First-principles data

r2SCAN+rVV10 gives AuFrCl4 (C2/c) an electron density of states mass of 5.9 m_e, an effective density of conduction states at 300 K of 3.6e+20 per cm³, a distance to the next conduction band of 0.13 eV, a hole mass of 3.0 m_e, a hole density of states mass of 5.1 m_e and an effective density of valence states at 300 K of 2.9e+20 per cm³. r²SCAN gives Ba3ReO5Cl2 (Cmcm) a calculated least direct gap of 1.38 eV and a calculated band gap with spin-orbit coupling of 1.29 eV. r²SCAN gives Hf2CN (P4/mmm) an absorption of a small sphere in water (400 to 700 nm) of 32 μm²/μm³ and an absorption of a small sphere in water (700 to 1350 nm) of 6.1 μm²/μm³. r²SCAN gives RhFe3Nb2 (P6_3/mmc) a plasma frequency of 2.31 eV, a rms Fermi velocity of 1.67 ×10⁵ m/s, a resistivity times mean free path of 17.4 ×10⁻¹⁶ Ω m², a lowest plasma frequency of 1.81 eV, a highest plasma frequency of 2.52 eV and a resistivity times mean free path along best axis of 15.5 ×10⁻¹⁶ Ω m². r²SCAN predicts that Zn12Au6Co (R-3m) has a states at Fermi level with spin-orbit coupling of 0.24 per eV per atom. r²SCAN predicts that recoil-free γ-ray resonance absorption by iridium-193 in ZnIr4Nb3 (P4/mmm) has a mean isomer shift against Ir metal of 0.75 mm/s. r²SCAN predicts that Pt8Ga2Sb (C2/m) has an electrons per atom (filled shells, Pt 5d) of 9.0, a band centre from the Fermi level (filled shells, Pt 5d) of -3.28 eV, an electrons per atom (filled shells, Ga 4s) of 1.1, a band centre from the Fermi level (filled shells, Ga 4s) of -7.90 eV, an electrons per atom (filled shells, Ga 4p) of 2.2 and a band centre from the Fermi level (filled shells, Ga 4p) of -4.71 eV. r²SCAN gives LaRhPt2Ga4 (R-3m) a reflectance (450 nm) of 44 %, a reflectance (550 nm) of 47 %, a reflectance (633 nm) of 49 % and a reflectance (650 nm) of 51 %.